Computed values

Cu5NiGa2S8 (space group Imm2); r2SCAN meta-GGA; shear modulus: 25 GPa; Young's modulus: 66 GPa
FMoO5V (space group Pc); r2SCAN+U; shear modulus: 36 GPa; Young's modulus: 81 GPa
AuBa2Bi (space group Fm-3m); r2SCAN+rVV10; shear modulus: 17 GPa; Young's modulus: 45 GPa
Mg2AlSbN4 (space group I-4); r2SCAN+rVV10; shear modulus: 77 GPa; Young's modulus: 197 GPa
TmAgSe2 (space group P-3m1); r2SCAN meta-GGA; shear modulus: 19 GPa; Young's modulus: 52 GPa
K5Ni6O12 (space group P1); r2SCAN+U; shear modulus: 22 GPa; Young's modulus: 57 GPa
DyInO3 (space group R-3); r2SCAN meta-GGA; shear modulus: 62 GPa; Young's modulus: 166 GPa
Ir8Lu3MgSc4 (space group P4/mmm); r2SCAN meta-GGA; shear modulus: 81 GPa; Young's modulus: 209 GPa
Li5Zn2Ni3In5O15 (space group Cm); r2SCAN meta-GGA; shear modulus: 57 GPa; Young's modulus: 149 GPa
AsGd2O2 (space group Cmce); r2SCAN meta-GGA; shear modulus: 26 GPa; Young's modulus: 69 GPa
Be2C9Si8 (space group P-4m2); r2SCAN meta-GGA; shear modulus: 205 GPa; Young's modulus: 472 GPa
NiV3Zr2 (space group R-3m); r2SCAN meta-GGA; shear modulus: 51 GPa; Young's modulus: 134 GPa
As4Ga2MgSi (space group Pmn21); r2SCAN+rVV10; shear modulus: 38 GPa; Young's modulus: 96 GPa
LuHO (space group Pnma); r2SCAN meta-GGA; shear modulus: 74 GPa; Young's modulus: 188 GPa
Be8CoGa (space group R3m); DFT (PBEsol); shear modulus: 89 GPa; Young's modulus: 219 GPa
CoPaPb (space group F-43m); r2SCAN meta-GGA; shear modulus: 43 GPa; Young's modulus: 117 GPa